DFT-r2SCAN gives InSn$_2$Te$_3$ in P$\bar{3}$m1 a density of 6.46 g/cm³, an energy above competing phases of 44 meV/atom, a cohesive energy of 2.91 eV/atom and a states at Fermi level of 0.36 per eV per atom.
DFT-r2SCAN gives Ti$_6$NiC$_4$ in Cmcm a density of 5.14 g/cm³, an energy above competing phases of 18 meV/atom, a cohesive energy of 6.60 eV/atom and a states at Fermi level of 0.31 per eV per atom.